{"formula": "incoming H atom adsorbed on Mo(321) with 16.2 B per nm² already on the surface", "case": "slab cell with a surface area of 1.11 nm²", "xc": "r2SCAN+rVV10//rev-vdW-DF2", "remark": "the same calculation in rev-vdW-DF2 missed its lab check on clean surfaces; the search may have missed a lower arrangement of the layer", "energy of formation from H₂(g) [eV]": -0.72, "adsorption energy penalty vs. the clean surface (positive = weaker binding) [eV]": 0.17}
{"formula": "Zr(C₂H₅)Cl₃ adsorbed on Al-terminated D023-ZrAl₃(110)", "xc": "rev-vdW-DF2", "remark": "this method missed its lab check", "E_form using solid Zr and CH₄, HCl and H₂ gases as references [eV]": -5.13}
{"formula": "adsorbed WF on tetragonal WSi₂(112) (Si termination, 9.6 F/nm² preadsorbed)", "case": "slab cell with a surface area of 1.24 nm²", "xc": "optB88-vdW//rev-vdW-DF2", "remark": "the same calculation in rev-vdW-DF2 missed its lab check on clean surfaces; the surface itself rearranges; may include a further rebuilding of the surface", "formation energy (reference species: W(s), HF(g), H₂(g)) [eV]": 0.10, "adsorption energy penalty vs. the clean surface (positive = weaker binding) [eV]": 0.98}
{"formula": "near-interface O_C in SiO₂/4H-SiC (polar faces)", "case": "0.5 Å into the 4H-SiC from interface 1, the Si face, (0001), of 4H-SiC against SiO2, at a site bonded to 4 Si, Fermi level at the VBM of 4H-SiC, against O2 molecules and graphite", "xc": "r2SCAN", "remark": "one site in one model; not checked against measurements", "ΔE_f, charge state +2 [eV]": -3.33, "ΔE_f, charge state 0 [eV]": -0.64}